[r2SCAN+rVV10] Pt/Al(111) (single adatom, 1.5% biaxial tensile strain) (remark: the adatom is metastable, as it's lower once it enters or rearranges the surface): d_min(adatom–Al) at the lowest-energy adsorption site = 2.36 Å, height above the topmost atom of the clean surface at the most stable adsorption site = 1.59 Å, Bader charge in the most favourable adsorption site = -1.98 e, magnitude of the adatom's Hirshfeld magnetic moment (spin only) at the lowest-energy site = 0.00 μB